DFT results

Crystal & Case & Theory & Remark & Result \\
\hline
cyclic CH(CH$_3$)CH$_2$CH$_2$CH$_2$CH$_2$ adsorbed on the Ir(100) surface & - & rev-vdW-DF2 & - & shortest H–Ir bond length between adsorbate and surface 1.98 Å; maximum C-C bond length within the adsorbate 1.55 Å; intramolecular C–H bond length of the adsorbed species 1.16 Å \\
Si-terminated IrSi(011) (axes b < a < c) with 5.7 F per nm² preadsorbed plus adsorbed atomic H & slab cell with a surface area of 1.57 nm² & rev-vdW-DF2 & the surface itself rearranges; an adsorbed state may be short-lived; the layer has a lower arrangement that the search missed & shortest H–Ir bond length between adsorbate and surface 1.59 Å \\